r2SCAN+U predicts that UHgTlBr6 (space group P-31c) has a volume of 42 Å³ per atom.
r2SCAN+rVV10 gives Rb4MnAs2S8 (space group P-1) a volume of 28 Å³ per atom.